PET-MAD-S 1.6 (machine-learned potential) predicts that K2NaCdF6 (I4/m) (remark: without LO-TO splitting) has a highest-frequency Γ mode without LO–TO splitting of 457 cm^-1.